Calculated properties

| Crystal | Case | Theory | Remark | Result |
|---|---|---|---|---|
| initially bare Si-Co-Si-trilayer-terminated CoSi2(111) after adsorption of 12.8 Cl per nm² | lateral cell area of 1.10 nm² | r2SCAN+rVV10 | a rebuilt layer, which a real surface needn't reach; from a provisional projection | initial mean ICOHP of intact Co–Si backbonds, surface Co later bonded to 1 added Cl -1.99 eV; post-modification mean ICOHP of surviving back bonds to Si at surface Co bonded to 1 added Cl -1.89 eV |
| rearranged a-Si3N4 with F and NH, loaded with 1.7 adsorbed HF per nm² | lateral cell area of 1.16 nm² | r2SCAN+rVV10 | a rebuilt layer, which a real surface needn't reach; from a provisional projection; one patch of a glass that a learned potential made | initial mean ICOHP of intact N–Si backbonds, surface N later bonded to 1 added H -7.90 eV; post-modification mean ICOHP of surviving back bonds to Si at surface N bonded to 1 added H -8.38 eV |